DFT results

Q: What does r2SCAN+rVV10 give for Sc<sub>2</sub>SiS (11-20) in R-3m, rhombohedral (3.7 Å thick film)?
A: The ionization potential (IP) is 4.4 eV.